Crystal	Space group	Case	Theory	Remark	Result
cubic BN	F-43m	Mn atom occupying a B lattice site (Mn(B)), charge 0, spin 2, about D2d symmetry, nucleus: B with 4 N at 1.56 Å, 3.62 Å from the atom with the most spin, mean of 6 alike	r²SCAN on HSE06 geometries	the ground state is unsure; in a test radical the isotropic part was over 25% off the all-electron value	isotropic hyperfine parameter a for ¹¹B 0.02 MHz; axial part b of the boron-11 hyperfine tensor (where A∥ = a + 2b) 0.54 MHz
interstitially incorporated Ta in amorphous Ni50Zr50	-	largest interstitial voids as initial sites, relaxed, arithmetic mean over sites	PBEsol on r²SCAN geometries	not checked against measurements; a learned potential made the glass	solution energy referenced to bulk Ta 0.62 eV; E_sol at the TS of the minimum-barrier hop (vs. bulk Ta) 1.93 eV
α-cristobalite SiO2(101) with 4.9 single silanols per nm²	-	O atom (in a molecule with no bond to the surface; bonded to C; one of 6 alike) of intact adsorbed dicobalt hexacarbonyl tert-butylacetylene, coverage 0.61 per nm²	r²SCAN on r²SCAN+rVV10 geometries	-	Bader charge on O in the ground state -1.14 e; Bader charge on core-ionised O, counting the hole's positive charge -0.67 e; Bader electrons gained by the adsorbate upon core-hole creation (overestimates the charge transfer) 0.04; full span of initial-state O 1s XPS shifts within the set of like atoms (highest − lowest) 0.23 eV
hydroxylated monoclinic HfO2(-111), with 2.3 terminal OH and 2.3 bridging OH per nm²	-	reaction O-H* + NbF5 → O-NbF4* + HF (first ligand exchange), 1.31 nm² cell	HSE06-D3(BJ)//r²SCAN+rVV10	r2SCAN+rVV10 missed its lab check on barriers; other bonds change too	E_act (adsorbed reactants → TS) 1.02 eV; effective barrier with desorption included (largest climb from any state to a later one along the reaction path) 1.12 eV
hexagonal TaN	P-62m	Co interstitial defect (Co(i))	DFT (r2SCAN)	not checked against measurements; may not be converged with the cell's size	solution energy of Co relative to bulk Co 5.70 eV
bixbyite In2O3	Ia-3	Al on In's site next to N on O's site, charge 0, C1 symmetry, local vibrational mode: the highest of 3	DFT (r2SCAN)	its lab check passed, but had no case like this; may lie within the host's longitudinal optical band	ν_harm 638 cm-1
MoH2(EtCp)2 adsorbed on Mo(110) precovered with 9.1 NH per nm²	-	supercell area of 1.75 nm²	rev-vdW-DF2	the layer rearranges into a higher form than its reference, and a lower one may exist; an adsorbate's ring lies on the surface, and has nearly left its metal; the layer has a lower arrangement that the search missed	net charge of the adsorbed species by Bader analysis -1.35 e; ΔΦ_ads -0.18 eV; highest adsorbate normal-mode frequency (harmonic approximation) 3130 cm-1
the gas-phase ligand exchange Ni(CH2CHCH2)Cp + In(CH3)3 → Ni(CH3)Cp + In(CH2CHCH2)(CH3)2	-	-	collision-limit rate theory on ωB97M-V//ωB97X-D3(BJ)	not checked against measurements; no saddle was found, and the real rate may be far lower; one step's saddle wasn't found in DFT; needs a change of spin, so may be far slower; another path, which needs no crossing of spins, may set the rate	log10 k (upper bound, k in cm³ molecule⁻¹ s⁻¹, triplet path, high-pressure limit, 100 °C) -21.8; log10 k (upper bound, k in cm³ molecule⁻¹ s⁻¹, triplet path, high-pressure limit, 200 °C) -18.8; log10 k (upper bound, k in cm³ molecule⁻¹ s⁻¹, triplet path, high-pressure limit, 300 °C) -16.8; log10 k (upper bound, k in cm³ molecule⁻¹ s⁻¹, triplet path, high-pressure limit, 400 °C) -15.4